First-principles data

According to HSE06, Cd substituting for In (site 3 of 6) in In3N2P in P3m1 (1 in 18) has an electronic DOS in a window of about ±0.4 eV centered on the Fermi energy of 0.078 states/eV per atom.
At the rev-vdW-DF2 level, Si substituting for In (next to 4 N) in In4N3As in Cm (1 in 16) shows an electronic DOS in a window of about ±0.4 eV centered on the Fermi energy of 0.137 states/eV per atom.
At the AM05 level, orthorhombic RuFeSi in Cmcm shows an electronic DOS in a window of about ±0.4 eV centered on the Fermi energy of 0.917 states/eV per atom, a spin polarisation in the vicinity of the Fermi level of -20.67 % and a largest local spin magnetic moment μ_spin of 1.829 μ_B.
According to r2SCAN, a barium substitutional on yttrium in AlB2-type yttrium diboride (on 1 of 8 sublattice sites) has an electronic DOS in a window of about ±0.4 eV centered on the Fermi energy of 0.369 states/eV per atom.
At the MGGAC level, La2Y2AlGa3 in P-4m2 shows an electronic DOS in a window of about ±0.4 eV centered on the Fermi energy of 0.387 states/eV per atom.
According to r2SCAN+rVV10, rhombohedral CrMn3Te8 in R-3m has an electronic DOS in a window of about ±0.4 eV centered on the Fermi energy of 0.372 states/eV per atom, a spin polarisation in the vicinity of the Fermi level of 51.43 % and a largest local spin magnetic moment μ_spin of 3.603 μ_B.
At the MS0 level, a neutral vacant selenium site (6-fold site) in cubic CaY6Se8 in Fm-3m (60 atoms per supercell) (remark: doubtful) shows an electronic DOS in a window of about ±0.4 eV centered on the Fermi energy of 0.342 states/eV per atom.
According to PBEsol, the neutral oxygen interstitial in tetragonal FePd8 in I4/mmm (27 atoms per supercell) has an electronic DOS in a window of about ±0.4 eV centered on the Fermi energy of 1.098 states/eV per atom, a spin polarisation in the vicinity of the Fermi level of -13.95 % and a largest local spin magnetic moment μ_spin of 3.363 μ_B.
According to r2SCAN+rVV10, an osmium substitutional on ruthenium in rhombohedral PdRuF6 in R-3 (on 1 of 4 sublattice sites) (remark: doubtful: the cells may be in different spin or electronic states, so their differences needn't come from the stated change) has an electronic DOS in a window of about ±0.4 eV centered on the Fermi energy of 0.379 states/eV per atom, a spin polarisation in the vicinity of the Fermi level of -55.46 % and a net spin magnetisation per cell of 4.005 μ_B.
At the HSEsol level, tetragonal Rh2Ni2AsP in P4mm shows an electronic DOS in a window of about ±0.4 eV centered on the Fermi energy of 0.099 states/eV per atom.
At the TM level, a lead substitutional on aluminum in γ-titanium monoaluminide (on 1 of 16 sublattice sites) shows an electronic DOS in a window of about ±0.4 eV centered on the Fermi energy of 0.842 states/eV per atom.
At the LDA level, cubic Co5Se8 in F-43m shows an electronic DOS in a window of about ±0.4 eV centered on the Fermi energy of 0.732 states/eV per atom.
At the SOGGA11 level, orthorhombic Mn2Fe2PdPt5Ni6 in Fmm2 shows an electronic DOS in a window of about ±0.4 eV centered on the Fermi energy of 0.883 states/eV per atom, a spin polarisation in the vicinity of the Fermi level of -13.34 % and a largest local spin magnetic moment μ_spin of 3.441 μ_B.
At the optPBE-vdW level, tetragonal LaSnBi2 in P4/mmm shows an electronic DOS in a window of about ±0.4 eV centered on the Fermi energy of 0.653 states/eV per atom.
According to HSE06, hexagonal Ta2WMoP4 in P-6m2 has an electronic DOS in a window of about ±0.4 eV centered on the Fermi energy of 0.359 states/eV per atom.
At the HISS level, a tin substitutional on palladium in orthorhombic TaPd2 in Immm (on 1 of 18 sublattice sites) shows an electronic DOS in a window of about ±0.4 eV centered on the Fermi energy of 0.395 states/eV per atom.
According to AM05, an antimony substitutional on chromium in tetragonal CrPt5P in P4/mmm (on 1 of 4 sublattice sites) has an electronic DOS in a window of about ±0.4 eV centered on the Fermi energy of 0.653 states/eV per atom, a spin polarisation in the vicinity of the Fermi level of 59.40 %, a net spin magnetisation per cell of 11.11 μ_B and a largest local spin magnetic moment μ_spin of 3.210 μ_B.
At the HSE06 level, a carbon substitutional on nitrogen (next to 4 Ga) in rhombohedral Ga3AlN2P2 in R3m (12.5% C-doped) shows an electronic DOS in a window of about ±0.4 eV centered on the Fermi energy of 0.088 states/eV per atom.
At the PBEsol level, Ag substituting for Rh (next to 4 Ni and 8 Rh) in Rh3Ni2 in I4/mmm (1 in 15) shows an electronic DOS in a window of about ±0.4 eV centered on the Fermi energy of 1.696 states/eV per atom.
At the PBEsol level, a neutral Ti vacancy (6-fold site) in Ti10VSb5 in C2 (32-atom cell) shows an electronic DOS in a window of about ±0.4 eV centered on the Fermi energy of 1.022 states/eV per atom.
At the PBEsol level, tetragonal Y2Sc2CdIn11 in I4mm (intermediate pair) shows an electronic DOS in a window of about ±0.4 eV centered on the Fermi energy of 0.420 states/eV per atom.
At the HISS level, a rhenium substitutional on titanium in L12 TiRh3 (on 1 of 8 sublattice sites) shows an electronic DOS in a window of about ±0.4 eV centered on the Fermi energy of 0.406 states/eV per atom.
At the r2SCAN-L level, a cadmium substitutional on titanium in L12 titanium trialuminide in Pm-3m (25% Cd-doped) shows an electronic DOS in a window of about ±0.4 eV centered on the Fermi energy of 0.466 states/eV per atom.
According to HSE06, triclinic Sr3Ga8 in P-1 has an electronic DOS in a window of about ±0.4 eV centered on the Fermi energy of 0.310 states/eV per atom.